hexagonal Mg2CuSe3 (space group P6_3/mcm) by r²SCAN (remark: metallic, and in good metals electrons carry most of the heat) → bulk over shear modulus 2.86, longitudinal sound speed 4.48 km/s, transverse sound speed 2.19 km/s, mean sound speed 2.46 km/s, Debye temperature 264 K, minimum lattice thermal conductivity 0.64 W/(m K)
orthorhombic Pd3B (space group Imm2) by r²SCAN (remark: metallic, and in good metals electrons carry most of the heat) → bulk over shear modulus 4.05, longitudinal sound speed 4.67 km/s, transverse sound speed 2.01 km/s, mean sound speed 2.28 km/s, Debye temperature 287 K, minimum lattice thermal conductivity 0.87 W/(m K)
Sr3NbV2O9 (space group P2) by r2SCAN+U → bulk over shear modulus 1.64, longitudinal sound speed 7.56 km/s, transverse sound speed 4.38 km/s, mean sound speed 4.87 km/s, Debye temperature 631 K, minimum lattice thermal conductivity 1.7 W/(m K)
rhombohedral Sn4Pt2Rh (space group R-3m) by r²SCAN (remark: metallic, and in good metals electrons carry most of the heat) → bulk over shear modulus 2.90, longitudinal sound speed 4.10 km/s, transverse sound speed 1.99 km/s, mean sound speed 2.24 km/s, Debye temperature 242 K, minimum lattice thermal conductivity 0.59 W/(m K)
orthorhombic PdCs2Se2 (space group Immm) by r2SCAN+rVV10 → bulk over shear modulus 2.91, longitudinal sound speed 2.87 km/s, transverse sound speed 1.39 km/s, mean sound speed 1.56 km/s, Debye temperature 147 K, minimum lattice thermal conductivity 0.31 W/(m K)
orthorhombic Al2Sr3Ge3 (space group Cmcm) by r²SCAN (remark: metallic, and in good metals electrons carry most of the heat) → bulk over shear modulus 1.66, longitudinal sound speed 4.19 km/s, transverse sound speed 2.42 km/s, mean sound speed 2.69 km/s, Debye temperature 271 K, minimum lattice thermal conductivity 0.58 W/(m K)
BaMg2Al (space group Cmcm) by r²SCAN (remark: metallic, and in good metals electrons carry most of the heat) → bulk over shear modulus 1.47, longitudinal sound speed 4.28 km/s, transverse sound speed 2.55 km/s, mean sound speed 2.83 km/s, Debye temperature 269 K, minimum lattice thermal conductivity 0.53 W/(m K)
triclinic VCr2ZnO6 (space group P1) by r2SCAN+U → bulk over shear modulus 2.23, longitudinal sound speed 7.96 km/s, transverse sound speed 4.21 km/s, mean sound speed 4.71 km/s, Debye temperature 653 K, minimum lattice thermal conductivity 2.0 W/(m K)
Sr7Au5 (space group C2/m) by r²SCAN (remark: metallic, and in good metals electrons carry most of the heat) → bulk over shear modulus 2.42, longitudinal sound speed 2.72 km/s, transverse sound speed 1.40 km/s, mean sound speed 1.57 km/s, Debye temperature 143 K, minimum lattice thermal conductivity 0.29 W/(m K)
Rb2CuV2O4(PO4)2 (space group P21/c) by r²SCAN → bulk over shear modulus 1.68, longitudinal sound speed 4.49 km/s, transverse sound speed 2.58 km/s, mean sound speed 2.87 km/s, Debye temperature 353 K, minimum lattice thermal conductivity 0.92 W/(m K)
rhombohedral Sb8S3 (space group R-3m) by r2SCAN+rVV10 (remark: metallic, and in good metals electrons carry most of the heat) → bulk over shear modulus 1.61, longitudinal sound speed 3.46 km/s, transverse sound speed 2.02 km/s, mean sound speed 2.24 km/s, Debye temperature 220 K, minimum lattice thermal conductivity 0.45 W/(m K)
orthorhombic Pd5LaAs2 (space group Immm) by r²SCAN (remark: metallic, and in good metals electrons carry most of the heat) → bulk over shear modulus 5.24, longitudinal sound speed 4.20 km/s, transverse sound speed 1.64 km/s, mean sound speed 1.85 km/s, Debye temperature 211 K, minimum lattice thermal conductivity 0.61 W/(m K)
orthorhombic GaAuPd4 (space group Cmmm) by r²SCAN (remark: metallic, and in good metals electrons carry most of the heat) → bulk over shear modulus 4.95, longitudinal sound speed 4.12 km/s, transverse sound speed 1.64 km/s, mean sound speed 1.86 km/s, Debye temperature 224 K, minimum lattice thermal conductivity 0.67 W/(m K)
tetragonal Ni2PrP2 (space group I4/mmm) by r²SCAN (remark: metallic, and in good metals electrons carry most of the heat) → bulk over shear modulus 1.55, longitudinal sound speed 5.85 km/s, transverse sound speed 3.44 km/s, mean sound speed 3.82 km/s, Debye temperature 461 K, minimum lattice thermal conductivity 1.2 W/(m K)
triclinic Ce(H2PO2)3·H2O (space group P-1) by r2SCAN+rVV10 → bulk over shear modulus 2.55, longitudinal sound speed 3.85 km/s, transverse sound speed 1.96 km/s, mean sound speed 2.19 km/s, Debye temperature 291 K, minimum lattice thermal conductivity 0.86 W/(m K)
monoclinic Ir3Ru3V2 (space group Pm) by r²SCAN (remark: metallic, and in good metals electrons carry most of the heat) → bulk over shear modulus 1.83, longitudinal sound speed 6.08 km/s, transverse sound speed 3.42 km/s, mean sound speed 3.80 km/s, Debye temperature 474 K, minimum lattice thermal conductivity 1.3 W/(m K)
Ca3TaO6 (space group R-3) by r²SCAN (remark: metallic, and in good metals electrons carry most of the heat) → bulk over shear modulus 2.80, longitudinal sound speed 5.94 km/s, transverse sound speed 2.92 km/s, mean sound speed 3.28 km/s, Debye temperature 402 K, minimum lattice thermal conductivity 1.1 W/(m K)
rhombohedral IrZnLa2O6 (space group R-3) by r²SCAN → bulk over shear modulus 3.06, longitudinal sound speed 5.41 km/s, transverse sound speed 2.58 km/s, mean sound speed 2.90 km/s, Debye temperature 373 K, minimum lattice thermal conductivity 1.1 W/(m K)
LaPdPt (space group Imma) by r²SCAN (remark: metallic, and in good metals electrons carry most of the heat) → bulk over shear modulus 2.97, longitudinal sound speed 4.00 km/s, transverse sound speed 1.93 km/s, mean sound speed 2.17 km/s, Debye temperature 238 K, minimum lattice thermal conductivity 0.59 W/(m K)
tetragonal GaAg4Y5 (space group P4/mmm) by r²SCAN (remark: metallic, and in good metals electrons carry most of the heat) → bulk over shear modulus 2.27, longitudinal sound speed 4.15 km/s, transverse sound speed 2.19 km/s, mean sound speed 2.44 km/s, Debye temperature 254 K, minimum lattice thermal conductivity 0.58 W/(m K)
orthorhombic Ga2GeO5 (space group Cmcm) by r²SCAN → bulk over shear modulus 2.56, longitudinal sound speed 7.47 km/s, transverse sound speed 3.78 km/s, mean sound speed 4.24 km/s, Debye temperature 573 K, minimum lattice thermal conductivity 1.7 W/(m K)
tetragonal NiMg2LaBa (space group P4/mmm) by r²SCAN (remark: metallic, and in good metals electrons carry most of the heat) → bulk over shear modulus 1.59, longitudinal sound speed 3.84 km/s, transverse sound speed 2.25 km/s, mean sound speed 2.49 km/s, Debye temperature 241 K, minimum lattice thermal conductivity 0.49 W/(m K)
orthorhombic ZnAsF7 (space group Imma) by r²SCAN → bulk over shear modulus 1.32, longitudinal sound speed 3.21 km/s, transverse sound speed 1.97 km/s, mean sound speed 2.18 km/s, Debye temperature 268 K, minimum lattice thermal conductivity 0.68 W/(m K)
PrGa2Al2 (space group I4/mmm) by r²SCAN (remark: metallic, and in good metals electrons carry most of the heat) → bulk over shear modulus 2.51, longitudinal sound speed 4.70 km/s, transverse sound speed 2.40 km/s, mean sound speed 2.69 km/s, Debye temperature 295 K, minimum lattice thermal conductivity 0.72 W/(m K)
alpha-NaFeO2-type HfSrN2 by r²SCAN → bulk over shear modulus 1.36, longitudinal sound speed 6.23 km/s, transverse sound speed 3.80 km/s, mean sound speed 4.19 km/s, Debye temperature 515 K, minimum lattice thermal conductivity 1.3 W/(m K)
tetragonal In4Mg9 (space group I4/m) by r²SCAN (remark: metallic, and in good metals electrons carry most of the heat) → bulk over shear modulus 2.19, longitudinal sound speed 4.33 km/s, transverse sound speed 2.30 km/s, mean sound speed 2.57 km/s, Debye temperature 272 K, minimum lattice thermal conductivity 0.62 W/(m K)
orthorhombic Ti3Bi2La2O12 (space group Fmm2) by r²SCAN → bulk over shear modulus 1.48, longitudinal sound speed 5.19 km/s, transverse sound speed 3.10 km/s, mean sound speed 3.43 km/s, Debye temperature 436 K, minimum lattice thermal conductivity 1.2 W/(m K)
tetragonal Al3Ni12Nb (space group P4/mmm) by r²SCAN (remark: metallic, and in good metals electrons carry most of the heat) → bulk over shear modulus 2.00, longitudinal sound speed 6.55 km/s, transverse sound speed 3.59 km/s, mean sound speed 4.00 km/s, Debye temperature 532 K, minimum lattice thermal conductivity 1.5 W/(m K)
orthorhombic PdErAs (space group Pnma) by r²SCAN (remark: metallic, and in good metals electrons carry most of the heat) → bulk over shear modulus 2.10, longitudinal sound speed 4.36 km/s, transverse sound speed 2.36 km/s, mean sound speed 2.63 km/s, Debye temperature 295 K, minimum lattice thermal conductivity 0.72 W/(m K)
triclinic NaCa2Si3O9H (space group P-1) by r²SCAN → bulk over shear modulus 1.85, longitudinal sound speed 7.43 km/s, transverse sound speed 4.16 km/s, mean sound speed 4.63 km/s, Debye temperature 603 K, minimum lattice thermal conductivity 1.7 W/(m K)
orthorhombic BeBa2P2 (space group Ibam) by r2SCAN+rVV10 → bulk over shear modulus 1.89, longitudinal sound speed 4.18 km/s, transverse sound speed 2.33 km/s, mean sound speed 2.59 km/s, Debye temperature 259 K, minimum lattice thermal conductivity 0.55 W/(m K)
Ag2InSe3 (space group Cc) by r2SCAN+rVV10 (remark: metallic, and in good metals electrons carry most of the heat) → bulk over shear modulus 7.10, longitudinal sound speed 3.36 km/s, transverse sound speed 1.16 km/s, mean sound speed 1.31 km/s, Debye temperature 131 K, minimum lattice thermal conductivity 0.35 W/(m K)